compound & space group & case & method & remark & result \\
\hline
a-InGaZnO$_4$ obtained at a quenching rate of 3 K ps⁻¹ & - & O atom (of a hydroxyl; neighbours Zn at 1.94 Å (which has 4 O), In at 2.11 Å (5 O); H at 0.990 Å; 0.99 Å from the defect) at interstitial H (charge +1; as a hydroxyl; nearest metals Zn at 2.5 Å, In at 2.6 Å, Ga at 2.9 Å, Zn at 2.9 Å and Zn at 3.1 Å) & r²SCAN & not checked against measurements; a learned potential made the glass; includes a lasting rearrangement of the glass; without the cell's charged background, about 0.2 eV higher per unit of positive charge; with the core hole its sign may differ & initial-state contribution to the O 1s binding energy shift from the average over O atoms in the defect-free film 0.40 eV; initial-state contribution to the O 1s binding energy shift, referenced to the same atom with no defect present 0.70 eV \\
the reaction C2* → 2 C* on N/Ti-terminated TiN(100) & - & - & rev-vdW-DF2 & this method missed its lab check & barrier height from the adsorbed reactant to the transition state 1.50 eV \\
Os & P6$_3$/mmc & freestanding 1.19-nm-thick (10$\bar{1}$0)-oriented thin film, 10 atomic layers, both surfaces Os-terminated and cleaved 0.79 Å above the next layer, T = 300 K, transport along [0001] & RPBE on rescaled r2SCAN geometries & not checked against measurements; functionals differ widely on its moments & ballistic conductance per width G/W at -0.2 eV relative to the Fermi level 16.1 G₀/nm; ballistic conductance per width G/W at -0.1 eV relative to the Fermi level 15.8 G₀/nm; ballistic conductance per width G/W at +0.1 eV relative to the Fermi level 15.5 G₀/nm; ballistic conductance per width G/W at +0.2 eV relative to the Fermi level 16.1 G₀/nm \\
single gas-phase pair of neutral He and Cu atoms & - & head-on impact, CM-frame energies, lowest electronic state obtained & scalar-relativistic PBE0 & not checked against measurements & internuclear separation at closest approach for E = 1000 eV 0.223 Å; internuclear separation at closest approach for E = 3000 eV 0.1238 Å \\
SiF4 adsorbed on Si-terminated MnP-type RhSi(011) (axes b < a < c) & - & - & RPBE//rev-vdW-DF2 & the same calculation in rev-vdW-DF2 missed its lab check & adsorption energy E$_{ads}$ (negative = bound) 0.10 eV; formation energy E$_f$ with respect to gaseous HF, SiH$_4$ and H$_2$ -4.53 eV \\
clean Ge(001)-2×1, strained by −1.5% in its plane & - & reaction BH3(g) → BH2* + H* (dissociative adsorption) at the two atoms of one dimer (bare Ge and bare Ge), 2.48 nm² cell & RPBE//r2SCAN+rVV10 & not checked against measurements; other bonds change too & energy of the product relative to the separated reactants -0.82 eV \\
amorphous Al$_2$O$_3$ with 7.2 OH/nm² & - & reaction O-H* + RuCpEt(CO)2 → O-Ru(C5H5)(CO)2* + C2H6 (RuCpEt(CO)2 = dicarbonyl(cyclopentadienyl)(ethyl)ruthenium), lateral cell area: 1.11 nm² & r2SCAN+rVV10 & not checked against measurements; one patch of a glass that a learned potential made; the slab has a lower form & ΔE, separated reactants → adsorbed products -1.00 eV; reaction energy including product desorption, relative to the separated reactants -0.82 eV; E$_{des}$ of the gaseous product 0.18 eV \\
monoclinic Hf$_{0.5}$Zr$_{0.5}$O$_2$ (P21/c) & - & on a (101) polar-phase template at +3% epitaxial strain, in its own energetically favored orientation, one Hf$_{16}$Zr$_{16}$O$_{64}$ quasirandom configuration & HSE06 on r2SCAN+rVV10 geometries & not checked against measurements & computed band gap 5.8 eV \\
CCHC adsorbed on the (131) surface of C54-phase TiSi$_2$ with mixed Si/Ti termination (lattice parameters a < b < c) & - & - & rev-vdW-DF2 & this method missed its lab check & formation energy referenced to gas-phase CH$_4$ and H$_2$ 3.52 eV \\
bare CoSi2(111), ending in a Si-Co-Si trilayer & - & N atom (bonded to 2 C and Zr, and to Si of the surface; one of 3 alike) of intact adsorbed Zr(NMe2)4, coverage 0.91 per nm² & RPBE ΔSCF on r2SCAN+rVV10 geometries & not checked against measurements & N 1s binding energy shift relative to N bonded to 2 C and Zr in gas-phase Zr(NMe2)4, with the work function of the adsorbate-free surface added 1.16 eV \\
dissociation of adsorbed MoF$_5$ into adsorbed MoF$_4$ and F on Mo(111) & - & - & harmonic transition-state theory on rev-vdW-DF2 & this method missed its lab check on barriers; it probably has a faster way to split; no saddle, as the path falls straight to the products; a reactant or product has no intact minimum; further bonds break past the saddle & log₁₀ of the surface reaction probability per collision from the gas phase at 300 °C 0.0 \\
polar orthorhombic (Pca21) Hf0.5Zr0.5O2 with Dy on 6.25% of the cation sites and compensating vacancies on 1.56% of the O sites & - & stress-free, one quasi-random Hf15Zr15Dy2O63 cell, uniform polarization reversal with the polar and spacer layers swapping roles & r2SCAN+rVV10 & this method missed its lab check; real films switch at far lower fields & forward-switching intrinsic E$_c$, from the steepest gradient of the energy–polarization path 10.5 MV/cm; backward-switching intrinsic E$_c$, from the steepest gradient of the energy–polarization path 8.6 MV/cm \\